According to r2SCAN meta-GGA, Nb as a dilute alloying solute in CaGe2Ru2 in I4/mmm, No. 139 (remark: it replaces Ge; with a chemical potential of -1.0 eV for the replaced atom) has a heat of solution ΔH_sol from the pure element of 0.40 eV.
According to r2SCAN meta-GGA, P as a dilute alloying solute in Al6Fe in Cmcm, No. 63 (remark: it replaces Al; with a chemical potential of 0.0 eV for the replaced atom) has a heat of solution ΔH_sol from the pure element of 0.54 eV.
At the r2SCAN meta-GGA level, V as a dilute alloying solute in beta1-AlCu3 in Fm-3m, No. 225 (remark: it replaces Cu; with a chemical potential of -0.06 eV for the replaced atom) shows a heat of solution ΔH_sol from the pure element of 0.49 eV.
According to r2SCAN meta-GGA, a dilute Si solute in purple plague (AuAl2) in Fm-3m (remark: it replaces Au; with a chemical potential of -1.45 eV for the replaced atom) has a heat of solution ΔH_sol from the pure element of -0.18 eV.